Q: What does GGA-PBE give for CaC2-type lanthanum dicarbide (at 4 GPa)?
A: The lattice parameter a is 3.886 Å, the lattice constant c is 6.516 Å, the mass density is 5.500 g cm⁻³, the avg. NN distance rNN is 1.733 Å, the smallest first-neighbour distance of carbon is 1.295 Å and the longest C–neighbour distance in the first coordination sphere is 1.295 Å.
Experiment gives LaC2 (CaC2 type, I4/mmm) at ambient pressure a = 3.934, c = 6.572 Å (297 K, neutron diffraction). Experiment gives LaC2 (I4/mmm) at ambient pressure a density of 5.35 g/cm³ (293 K).

Q: What does GGA-PBEsol give for TiKSe2 (R3m, No. 160) (-3% biaxial strain in the (0001) plane)?
A: The lattice parameter a is 3.622 Å, the lattice constant c is 23.30 Å, the mass density is 4.608 g cm⁻³, the avg. NN distance rNN is 2.719 Å, the smallest first-neighbour distance of selenium is 2.578 Å and the longest Se–neighbour distance in the first coordination sphere is 2.584 Å.

Q: What does r²SCAN give for GaInTeSe (P2/m, No. 10) (at 1 GPa)?
A: The lattice parameter a is 7.101 Å, the unit-cell edge length b is 4.170 Å, the lattice constant c is 10.23 Å, the mass density is 6.430 g cm⁻³, the avg. NN distance rNN is 2.872 Å and the smallest first-neighbour distance of selenium is 2.841 Å.

Task: estimate the GGA-PBEsol result for Ni3Pt3Fe2 (P4mm, No. 99) (-2% biaxial strain in the (001) plane).
Answer: lattice parameter a 3.673 Å, lattice constant c 7.348 Å, mass density 14.63 g cm⁻³, avg. NN distance rNN 2.518 Å, smallest first-neighbour distance of platinum 2.555 Å and longest Pt–neighbour distance in the first coordination sphere 2.758 Å